1. Ga2NP (space group P-6m2): LDA density of states within about 0.2 eV of the Fermi level 0.053 states/eV per atom
2. YInGaN3 (space group C2/m): PBE (remark: doubtful: it includes the strain energy of another functional's geometry) energy of formation -0.6 eV/atom